Calculated properties

* an O vacancy with added 2 H near the interface of SiO2 on relaxed Si0.5Ge0.5(001), 0.0 Å into the amorphous SiO2 from interface 1: HSE06 hybrid DFT (remark: one site in one model; the passivant doesn't stay bonded at the defect; this method missed its lab check) isotropic 29Si hyperfine parameter at the most spin-polarized atom in charge state +1 -297.0 MHz
* Ga on Si's site near the interface of Si3N4 on the polar faces of Al0.25Ga0.75N, 2.8 Å into the amorphous Si3N4 from interface 2, the N face, (000-1), of Al0.25Ga0.75N against Si3N4, at a site bonded to 4 N: HSE06 hybrid DFT (remark: one site in one model; this method missed its lab check) isotropic 29Si hyperfine parameter at the most spin-polarized atom in charge state -2 -421.7 MHz
* N vacancy near the interface of SiO2 deposited on the polar faces of Al0.25Ga0.75N, 0.7 Å into the Al0.25Ga0.75N from interface 2, the N face, (000-1), of Al0.25Ga0.75N against SiO2, at a site bonded to 1 Al + 2 Ga + 1 Si: HSE06 hybrid DFT (remark: one site in one model; the defect moves or rebonds away from this site; this method missed its lab check) isotropic 29Si hyperfine parameter at the most spin-polarized atom in charge state 0 -679.3 MHz
* H at an interstitial site near the interface of nitrided SiO2 on 4H-SiC(11-20), depth of 1.4 Å in amorphous SiO2 from interface 1, 1 N neighbor(s) in charge state +1, 1 Si neighbor(s) in charge state -1: HSE06 hybrid DFT (remark: one site in one model; the H stays a proton, with its electrons on the stack's own atoms; this method missed its lab check) isotropic 29Si hyperfine parameter at the most spin-polarized atom in charge state 0 -955.0 MHz
* O vacancy with added 2 H near the interface of SiO2 on Si(001) (model 3), d_int = 5.6 Å (in a-SiO2, from interface #1): HSE06 hybrid DFT (remark: one site in one model; the passivant doesn't stay bonded at the defect; its rebonding leaves an atom further out short of a bond; the defect moves or rebonds away from this site; this method missed its lab check) isotropic 29Si hyperfine parameter at the most spin-polarized atom in charge state +3 -216.0 MHz